First-principles data

According to DD-r2SCAN, Pb on Zr's site in monoclinic ZrO2 (P21/c) (net spin 0 μB at charge 0 and 1 μB at charge -1) (remark: one charge is never the lowest (negative U); such barriers missed their lab check, and real ones can be far lower) has a Marcus capture barrier (electron capture at charge 0) of 0.30 eV.
At the HSE06 + one-dimensional multiphonon theory level, the C<sub>O</sub> defect in ordered Hf<sub>0.5</sub>Zr<sub>0.5</sub>O<sub>2</sub> (Pc) (O site, CN = 2 Hf + 2 Zr, ⟨d⟩ = 2.19 Å, M = 0 μB (q = +4) and 1 μB (q = +3), metastable geometry for q = +4) (remark: it has rearranged away from the named sites; from an extrapolated curve; other routes probably dominate; such values missed their lab check badly, and real capture can be far faster) shows a direct multiphonon capture cross-section at 300 K (electron capture at charge +4) of 2.1e-19 cm², a direct multiphonon capture cross-section at 150 K (electron capture at charge +4) of 3.9e-20 cm², a direct multiphonon capture cross-section at 450 K (electron capture at charge +4) of 1.5e-18 cm², a direct multiphonon capture coefficient at 300 K (electron capture at charge +4) of 1.8e-12 cm³/s and an activation energy of the capture cross-section near 300 K (electron capture at charge +4) of 0.10 eV.
According to rev-vdW-DF2, F adatom on Ru(0001) precovered with 3.9 O atoms per nm² (slab area 1.02 × 10⁻¹⁴ cm² per cell) has a net Bader charge on the adsorbate of -0.59 e, a work function change on adsorption of 0.37 eV and a highest harmonic wavenumber of the adsorbate of 497 cm-1.
At the rev-vdW-DF2 level, the band of the antisymmetric stretch of H bonded to Mo and Si (mixed with the symmetric stretch of H bonded to Mo and Si; 2 modes per cell) at the reacting site after the step SiH4 → SiH3* + H* on bare Mo(110) (1.1 nm² cell) (remark: such values missed their lab check in r2SCAN+rVV10; the product may have lower forms) shows a harmonic wavenumber (intensity-weighted mean) of 1020 cm-1.
At the r2SCAN+rVV10 level, the etch step (*Ge)(*Si)SiF2 + H(g) → (*Ge)SiHF2 + *Si• (H• breaking the Si-Si back bond; once the site has reacted with 1 F2) on (2×1)-reconstructed Si<sub>0.5</sub>Ge<sub>0.5</sub>(100) surface with each dimer atom terminated by one fluorine atom (at a site with one Si that starts bonded to F at 1.59, F at 1.59, Si at 2.34 and Ge at 2.38 Å, whose 2.34 Å bond breaks, 1.22 nm² cell) (remark: one random arrangement of the alloy) shows a zero-point correction to the reaction energy (from the separated reactants to the product) of 0.21 eV.
According to RPBE//rev-vdW-DF2, Al(CH<sub>3</sub>)<sub>2</sub> adsorbed on Al/Ni-terminated NiAl(110) precovered with 3.0 (EtCp) per nm² (slab area 1.64 × 10⁻¹⁴ cm² per cell) (remark: the same calculation in rev-vdW-DF2 missed its lab check on clean surfaces) has a formation energy (against Al(s), CH4(g) and H2(g)) of 1.56 eV.
According to r2SCAN + harmonic transition-state theory, an added fluorine atom in amorphous Al<sub>60</sub>Ti<sub>40</sub> (mean across supercells, quantum tunneling not included) (remark: not checked against measurements; the chain of hops may not join up in DFT; for H in metallic glasses such barriers are mostly above the measured ones; a learned potential made the glass; may be off by several orders of magnitude) has a log10 of the diffusivity in m²/s (25 °C) of -32.3, a log10 of the diffusivity in m²/s (100 °C) of -27.1 and a log10 of the diffusivity in m²/s (400 °C) of -17.8.
At the optB88-vdW//rev-vdW-DF2 level, dissociation of adsorbed SiHCl<sub>3</sub> into SiCl<sub>3</sub>* and H* on Si-terminated TaSi<sub>2</sub>(10-12) bearing 7.9 CH<sub>3</sub> per nm² (slab area 1.53 × 10⁻¹⁴ cm² per cell) (remark: the same calculation in rev-vdW-DF2 missed its lab check on clean surfaces' barriers; the surface itself rearranges; the layer has a lower arrangement that the search missed; the barrier may be too low, as DFT didn't follow the whole path) shows an activation barrier from the adsorbed reactant of 1.09 eV.
According to r²SCAN, the Pt<sub>Pd</sub> defect in Pd<sub>2</sub>Si (P-62m) (energetically preferred site among the inequivalent ones) has a Bader charge of Pt of -1.20 e, a magnetic moment of Pt of 0 μB, a relaxation volume of 0.8 Å³, a shortest Pt-Si distance of 2.39 Å and a shortest Pt-Pd distance of 2.84 Å.
At the r2SCAN+rVV10 level, the reaction N-H* + AlCl3 → N-AlCl2* + HCl (first ligand exchange) on NH<sub>2</sub>/H-terminated Si(100)-(2×1) (one of each per dimer, all NH<sub>2</sub> on the same side of the dimer row) (simulation box cross-sectional area: 1.18 nm2) (remark: the saddle may be that of another motion) shows a zero-point correction to the activation barrier (from the adsorbed state) of -0.12 eV and a zero-point correction to the transition-state energy (relative to the separated reactants) of -0.04 eV.
At the r2SCAN+rVV10 level, a C atom (in CH3O; bonded to 3 H and O) of the adsorbed product of the step OH* + MeOH → OMe* + H2O on OH-terminated bixbyite In<sub>2</sub>O<sub>3</sub>(111) with a bridging OH density of 3.4 nm⁻² (adsorbed at an areal density of 0.56/nm²) (remark: the product may have lower forms) shows a bond length C-H of 1.10 Å, a bond length C-O of 1.41 Å and a height above the adsorbate-free surface's top heavy atom of 1.0 Å.
At the RPBE on rescaled r2SCAN geometries level, the V_C–P complex in Ti<sub>2</sub>AlC (P6<sub>3</sub>/mmc) (P coordination: 6 Ti, incl. E<sub>f</sub>(V_C) vs. elemental C, P source: P2 gas) (remark: not checked against measurements) shows a solution energy (without zero-point energy) of 0.42 eV and a solution energy (with zero-point energy from r2SCAN) of 0.48 eV.